When a bilayer of α-In2Se3 (fourfold side down) on α-In2Se3 (fourfold side up) in AcBbA AbBcA stacking (at +4% biaxial strain, sites lettered from the bottom, anions in capitals) is calculated with DFT (LDA) (remark: not checked against measurements), the energy relative to AcBbA BcCaB stacking is 114.32 meV per unit cell and the interlayer spacing between the facing atomic planes is 3.791 Å. We ran rev-vdW-DF2 on a bilayer of α-In2Se3-type In2S3 (fourfold side down) on α-In2Se3-type In2S3 (fourfold side up) in AcBbA AbBcA stacking (sites lettered from the bottom, anions in capitals) (remark: not checked against measurements; a layer's own planes slip at some shifts, so it may keep its form only by symmetry; sensitive to the choice of valence shells) and found that its energy relative to AcBbA BcCaB stacking is 88.46 meV per unit cell and its interlayer spacing between the facing atomic planes is 3.690 Å.